HSE06-D3//r2SCAN+rVV10 run on (benzene)(1,3-cyclohexadiene)ruthenium adsorbed on dried amorphous SiO2, with strained, exposed Si and 1.4 free OH per nm², coverage 0.69 per nm², intact (remark: the same calculation in r2SCAN+rVV10 missed its lab check; one small patch, and a learned potential made the glass; the surface is metastable, as it has a lower form) finished: binding energy to the surface (negative if bound) = -1.18 eV